MACE-MPA-0 (machine-learned potential) run on Al₂PAs (space group No. 122) (remark: without LO-TO splitting) finished: highest phonon wavenumber at q = 0 (without LO–TO splitting) = 399 cm^-1
r2SCAN run on (11-20) La₄InGa₃ surface (space group No. 166), t_film = 8.0 Å finished: average nearest-neighbor distance = 3.212 Å, minimum distance between any two atoms = 3.174 Å
r2SCAN run on Ti₃NbCo₂ (space group No. 123) finished: K0 = 171 GPa
r2SCAN run on (10-10) Cs₂LiCrBr₆ surface (space group No. 164), t_film = 19.3 Å finished: VBM depth below vacuum = 5.83 eV
r2SCAN run on CaZnPtGe2 (space group I-4m2), Sc substituting for Ca, 1 in 5 finished: electronic DOS in a window of about ±0.4 eV centered on the Fermi energy = 0.278 states/eV per atom
HSE06 run on Sr₄Sb₂N, (100) film, slab thickness of about 10 Å, indexed in the ordered cell, Sb atoms nearest the surface replaced with P finished: calculated VBM–CBM gap = 0.00 eV
PBEsol run on (100) LaAuO₃ surface (space group No. 11), t_film = 15.3 Å finished: electron affinity (EA) = 2.59 eV
r²SCAN+SOC run on HfAuIn (space group No. 63) finished: electronic DOS in a window of about ±0.2 eV centered on the Fermi energy = 0.361 states/eV per atom